First-principles data

- gas-phase reaction Al(CH3CH(CH2)CH3)2(EtCp) → Al(cyclo[C(CH2)CHCHCHCH])(CH3CH(CH2)CH3)2 + CH3: r2SCAN-D4//PBE0-D3(BJ) (remark: not checked against measurements) reaction enthalpy at 298 K 278.6 kJ/mol